Calculated properties

According to the study of doping limits (r²SCAN, against HSE06's band edges), B3 beryllium selenide has a n-type doping limit below the conduction-band bottom of 0.38 eV and a p-type doping limit above the valence-band top of -0.71 eV.

According to the study of doping limits (r²SCAN+rVV10, against HSE06's band edges), monoclinic Ag₂HgGeTe₂S₂ (C2, No. 5) has a n-type doping limit below the conduction-band bottom of 0.12 eV.

At the the study of doping limits (r²SCAN+rVV10, against HSE06's band edges) level, orthorhombic ordered GeTe₀.₂₅Se₀.₇₅ (Pmn2₁, No. 31) shows a n-type doping limit below the conduction-band bottom of 0.80 eV, a p-type doping limit above the valence-band top of -0.47 eV and a lower doping limit of -0.47 eV.

At the the study of doping limits (r²SCAN+rVV10, against HSE06's band edges) level, rhombohedral DyAl₃C₃ (R3m, No. 160) shows a n-type doping limit below the conduction-band bottom of -1.21 eV and a p-type doping limit above the valence-band top of 0.35 eV.

According to the study of doping limits (r²SCAN+rVV10, against HSE06's band edges), trigonal Tl₄Au₆Se₅ (P31m, No. 157) has a n-type doping limit below the conduction-band bottom of 0.23 eV.

At the the study of doping limits (r²SCAN, against HSE06's band edges) level, BiAl2S4 (P4/nnc) shows a n-type doping limit below the conduction-band bottom of 0.58 eV.

At the the study of doping limits (r²SCAN+rVV10, against HSE06's band edges) level, triclinic ordered NaAlSiTeSe₂.₅S₀.₅ (P1, No. 1) shows a n-type doping limit below the conduction-band bottom of 0.87 eV, a p-type doping limit above the valence-band top of 1.10 eV and a lower doping limit of 0.87 eV.

At the the study of doping limits (r²SCAN+rVV10, against HSE06's band edges) level, orthorhombic CdS₂ (Pnnm, No. 58) shows a n-type doping limit below the conduction-band bottom of 0.68 eV.